## triclinic In2Al2P2AsSb [P1]
AM05 results
enthalpy of mixing ΔH_mix from the I-4 end members In4P2AsSb and Al4P2AsSb: 0.419 meV per atom